Task: estimate the DFT-r2SCAN result for CaPd₃Al₂ [P6/mmm, hexagonal].
Answer: unscreened plasma frequency 5.23 eV, v_F,rms 9.21 ×10⁵ m/s, bulk resistivity × electron mean free path 18.2 ×10⁻¹⁶ Ω m², minimum plasma frequency 2.56 eV, largest principal value of ω_p 8.30 eV and figure of merit ρλ along the optimal transport axis 7.88 ×10⁻¹⁶ Ω m²